First-principles data

formula & case & theory & remark & result \\
\hline
indium zinc oxide (amorphous, 2 In per 1 Zn) & In atom (bonded to 6 O; 3.07 Å from the defect) at interstitial H (charge -1; as H on metal; nearest metals In at 1.9 Å, In at 2.0 Å, Zn at 2.9 Å, In at 3.1 Å and In at 3.1 Å) & HSE06 on r2SCAN geometries & such values missed their lab check, which had only other elements; a learned potential made the glass; usually not the lowest form at this charge & ¹¹⁵In NMR quadrupolar coupling parameter C_Q -201 MHz \\
indium zinc oxide (amorphous, 5 In per 1 Zn) & In atom (bonded to 6 O; 2.73 Å from the defect) at interstitial H (charge +1; as a hydroxyl; nearest metals Zn at 2.4 Å, In at 2.6 Å, In at 2.7 Å, In at 2.8 Å and Zn at 2.8 Å) & r2SCAN & such values missed their lab check, which had only other elements; a learned potential made the glass & ¹¹⁵In NMR quadrupolar coupling parameter C_Q -238 MHz; quadrupolar asymmetry parameter η_Q 0.50 \\
indium gallium oxide (amorphous, 3 In per 1 Ga) & In atom (bonded to 6 O; 4.00 Å from the defect) at interstitial H (charge -1; as a hydroxyl; nearest metals In at 2.5 Å, In at 2.6 Å, In at 2.8 Å, In at 3.0 Å and In at 3.3 Å) & LAK on r2SCAN geometries & such values missed their lab check, which had only other elements; a learned potential made the glass; it may ionize in a larger cell; metals trap two of the electrons, and in HSE06 such forms are almost never as stable as charge +1 & ¹¹⁵In NMR quadrupolar coupling parameter C_Q -125 MHz \\
indium gallium oxide (amorphous, 2 In per 1 Ga) & In atom (bonded to 5 O; to 6 O without the defect; 3.56 Å from the defect) at an O vacancy (charge +2; the missing O was bonded to 2 In and 1 Ga; nearest metals In at 2.0 Å, In at 2.1 Å, Ga at 2.4 Å, In at 2.9 Å and Ga at 3.4 Å) & LAK on r2SCAN geometries & such values missed their lab check, which had only other elements; a learned potential made the glass; includes a lasting rearrangement of the glass & ¹¹⁵In NMR quadrupolar coupling parameter C_Q 275 MHz \\